Simulation summary

| formula | symmetry | functional | remark | top zone-centre optical mode [cm^-1] |
|---|---|---|---|---|
| La6In2AlGe | F222 | SevenNet-0 (machine-learned potential) | without LO-TO splitting | 203 |